At the r²SCAN level, Co$_{8}$Al$_{12}$Ge$_{3}$Si (R$\bar{3}$m) shows a density ρ of 5.60 g/cm^3, a decomposition energy ΔE$_{d}$ (compound minus competing phases) of 83 meV/atom, a cohesive energy per atom of 4.37 eV per atom and a DOS at the Fermi level of 0.26 per eV per atom.